Calculated properties

1. FrNaS (Cmcm): TASK (remark: doubtful) hole mass (harmonic mean over directions) 1.443 m_e
2. triclinic Bi₃Sb₃S₂Te₇ (#1), two-dimensional (2D) nanosheet, 1-layer: r²SCAN+D4 hole mass (harmonic mean over directions) 0.715 m_e